Compound	Space group	Method	Lowest q = 0 optical phonon frequency ν_opt (minus sign if imaginary) [cm-1]
RhNiBaP2	I-4m2	AM05	93.64